| compound | space group | system | theory | result |
|---|---|---|---|---|
| SrAgO2 | C2/m, No. 12 | substitutional Pt on the Ag site (10-fold site), 1/6 substitution | DFT (r2SCAN) | a-axis lattice constant 7.249 angstrom; unit-cell parameter b 9.506 angstrom; c-axis lattice parameter 3.592 angstrom; mean dopant-site bond length (CN = 2) 1.964 angstrom; lattice volume change on a per-atom basis 0.406 % |
| Ba2CaAl2P4 | P-1, No. 2 | substitutional Sc on the Ca site, 1/4 substitution | DFT (r2SCAN) | a-axis lattice constant 4.049 angstrom; unit-cell parameter b 7.555 angstrom; c-axis lattice parameter 7.956 angstrom; mean dopant-site bond length (CN = 10) 3.025 angstrom; lattice volume change on a per-atom basis -1.917 % |
| AgCu2AuSn2 | C2/c, No. 15 | substitutional Hg on the Ag site, 1/6 substitution | DFT (PBEsol) | a-axis lattice constant 5.818 angstrom; unit-cell parameter b 12.62 angstrom; c-axis lattice parameter 5.864 angstrom; mean dopant-site bond length (CN = 10) 2.909 angstrom; lattice volume change on a per-atom basis 0.999 % |
| AuIn3 | - | (100) film, approximately 10 Å thick | DFT (PBEsol) | a-axis lattice constant 5.877 angstrom; unit-cell parameter b 9.134 angstrom; average nearest-neighbor distance 2.807 angstrom; thickness between the outermost atoms 8.361 angstrom |
| CoPdAs6 | C2/m | - | DFT (PBEsol) | a-axis lattice constant 11.78 angstrom; unit-cell parameter b 8.360 angstrom; c-axis lattice parameter 8.397 angstrom; density 6.926 g cm⁻³; average nearest-neighbor distance 2.359 angstrom; lattice parameter β (conventional cell) 134.5 ° |
| Cu3TaSe2Te2 | Cmm2, No. 35 | - | DFT (r2SCAN) | a-axis lattice constant 8.146 angstrom; unit-cell parameter b 8.353 angstrom; c-axis lattice parameter 5.800 angstrom |
| ordered CdS0.6Se0.4 | Immm, No. 71 | substitutional Cl on the S site (site 1 of 2), 1/9 substitution | DFT (r2SCAN) | a-axis lattice constant 3.937 angstrom; unit-cell parameter b 5.562 angstrom; c-axis lattice parameter 19.70 angstrom; mean dopant-site bond length (CN = 6) 2.890 angstrom; lattice volume change on a per-atom basis 1.050 % |
| Fe3Ni | I4/mmm | Co substituting for Ni, 1 in 9 | DFT (r2SCAN) | a-axis lattice constant 3.455 angstrom; c-axis lattice parameter 7.827 angstrom; mean dopant-site bond length (CN = 12) 2.550 angstrom; lattice volume change on a per-atom basis 0.043 % |
| YNiGe | Pnma, No. 62 | substitutional La on the Y site, 1/8 substitution | DFT (r2SCAN) | a-axis lattice constant 7.009 angstrom; unit-cell parameter b 4.235 angstrom; c-axis lattice parameter 7.258 angstrom; mean dopant-site bond length (CN = 16) 3.223 angstrom; lattice volume change on a per-atom basis 1.842 % |
| 15R-SiC | R3m | Mo substituting for Si (site 5 of 5), 20% Mo | DFT (r2SCAN) | a-axis lattice constant 3.091 angstrom; c-axis lattice parameter 39.29 angstrom; mean dopant-site bond length (CN = 4) 2.037 angstrom; lattice volume change on a per-atom basis 4.928 % |
| Hf2Mn3Ga | R-3m, No. 166 | substitutional Sc on the Hf site, 1/8 substitution | DFT (r2SCAN) | a-axis lattice constant 4.877 angstrom; c-axis lattice parameter 12.50 angstrom; mean dopant-site bond length (CN = 16) 2.937 angstrom; lattice volume change on a per-atom basis -0.031 % |
| Cd2STe | I-42d | - | hybrid DFT (HSE06) | a-axis lattice constant 6.228 angstrom; c-axis lattice parameter 12.38 angstrom |
| ordered Cs0.5Rb0.5C | Pnma, No. 62 | - | DFT (r2SCAN) | a-axis lattice constant 8.260 angstrom; unit-cell parameter b 5.993 angstrom; c-axis lattice parameter 9.511 angstrom |
| B20 CoSi | - | substitutional Ti on the Co site, 1/16 substitution | DFT (r2SCAN) | a-axis lattice constant 4.428 angstrom; mean dopant-site bond length (CN = 13) 2.590 angstrom; lattice volume change on a per-atom basis 3.095 % |
| BaH5O3Cl | P4/nmm | - | r2SCAN+D3(BJ) | a-axis lattice constant 4.491 angstrom; c-axis lattice parameter 11.36 angstrom |
| SrCaAl4O8 | Imm2, No. 44 | - | hybrid DFT (HSE06) | a-axis lattice constant 8.009 angstrom; unit-cell parameter b 8.929 angstrom; c-axis lattice parameter 4.997 angstrom |
| Ni6Cu4Sn3Bi | Cm, No. 8 | substitutional Ga on the Sn site (8-fold site), 1/9 substitution | DFT (r2SCAN) | a-axis lattice constant 8.340 angstrom; unit-cell parameter b 3.844 angstrom; c-axis lattice parameter 12.74 angstrom; mean dopant-site bond length (CN = 8) 2.458 angstrom; lattice volume change on a per-atom basis -0.926 % |
| In2Ga4BP7 | Cm | Si substituting for In (site 2 of 2), 1 in 4 | DFT (r2SCAN) | a-axis lattice constant 27.45 angstrom; unit-cell parameter b 3.828 angstrom; c-axis lattice parameter 5.373 angstrom; mean dopant-site bond length (CN = 4) 2.267 angstrom; lattice volume change on a per-atom basis -2.581 % |
| WMo3Cu2Al10 | Cmmm, No. 65 | substitutional Mn on the Mo site (next to 12 Al), 1/6 substitution | DFT (r2SCAN) | a-axis lattice constant 7.524 angstrom; unit-cell parameter b 16.34 angstrom; c-axis lattice parameter 3.756 angstrom; mean dopant-site bond length (CN = 12) 2.762 angstrom; lattice volume change on a per-atom basis -0.387 % |
| La5Ru3Al2 | I213 | Mn substituting for Ru, 1 in 12 | DFT (r2SCAN) | a-axis lattice constant 9.983 angstrom; mean dopant-site bond length (CN = 6) 2.915 angstrom; lattice volume change on a per-atom basis 0.986 % |
| PtPdSn4 | P4/mmm, No. 123 | - | DFT (r2SCAN) | a-axis lattice constant 4.583 angstrom; c-axis lattice parameter 6.487 angstrom |
| LaNb2Al4 | I4/mmm, No. 139 | - | DFT (r2SCAN) | a-axis lattice constant 7.048 angstrom; c-axis lattice parameter 5.469 angstrom |
| TiNb2Ga2 | P4/mbm, No. 127 | substitutional Ta on the Ti site, 1/6 substitution | DFT (r2SCAN) | a-axis lattice constant 6.869 angstrom; c-axis lattice parameter 3.517 angstrom; mean dopant-site bond length (CN = 4) 2.740 angstrom; lattice volume change on a per-atom basis 0.036 % |
| Na2In2SiS6 | Cc, No. 9 | - | hybrid DFT (HSE06) | a-axis lattice constant 12.06 angstrom; unit-cell parameter b 7.951 angstrom; c-axis lattice parameter 12.37 angstrom |
| BiSbSeTe2 | - | substitutional P on the Sb site in a sheet, 1/7 substitution | DFT (r2SCAN) | a-axis lattice constant 4.253 angstrom; thickness between the outermost atoms 7.166 angstrom; mean dopant-site bond length (CN = 6) 2.949 angstrom; areal strain based on area per atom -0.684 % |
| CuTeSe | P213, No. 198 | substitutional P on the Se site, with 25% phosphorus | DFT (r2SCAN) | a-axis lattice constant 6.338 angstrom; mean dopant-site bond length (CN = 4) 2.433 angstrom; lattice volume change on a per-atom basis -2.744 % |
| Zr8C4O | P-4m2, No. 115 | substitutional Si on the C site (site 3 of 3), 1/8 substitution | DFT (r2SCAN) | a-axis lattice constant 4.697 angstrom; c-axis lattice parameter 9.682 angstrom; mean dopant-site bond length (CN = 6) 2.481 angstrom; lattice volume change on a per-atom basis 3.712 % |
| AgBiTe2 | R-3m, No. 166 | substitutional Sb on the Te site, 1/14 substitution | DFT (r2SCAN) | a-axis lattice constant 4.400 angstrom; c-axis lattice parameter 21.06 angstrom; mean dopant-site bond length (CN = 6) 3.033 angstrom; lattice volume change on a per-atom basis -0.621 % |
| K2Te3 | Pnma, No. 62 | substitutional Cs on the K site, 1/24 substitution | hybrid DFT (HSE06) | a-axis lattice constant 16.16 angstrom; unit-cell parameter b 10.31 angstrom; c-axis lattice parameter 4.744 angstrom; mean dopant-site bond length (CN = 8) 3.851 angstrom; lattice volume change on a per-atom basis 0.935 % |
| LaPd2Au | Pmma, No. 51 | substitutional Sr on the La site, 1/8 substitution | DFT (r2SCAN) | a-axis lattice constant 5.414 angstrom; unit-cell parameter b 4.369 angstrom; c-axis lattice parameter 6.982 angstrom; mean dopant-site bond length (CN = 13) 3.308 angstrom; lattice volume change on a per-atom basis 0.264 % |
| Y2Si2O7 | P21/m | Cd substituting for Y, 1 in 8 | DFT (r2SCAN) | a-axis lattice constant 5.042 angstrom; unit-cell parameter b 8.046 angstrom; c-axis lattice parameter 7.363 angstrom; mean dopant-site bond length (CN = 7) 2.410 angstrom; lattice volume change on a per-atom basis 0.020 % |
| Y2Pt3CuGa4 | C222 | - | DFT (PBEsol) | a-axis lattice constant 5.774 angstrom; unit-cell parameter b 5.788 angstrom; c-axis lattice parameter 10.63 angstrom |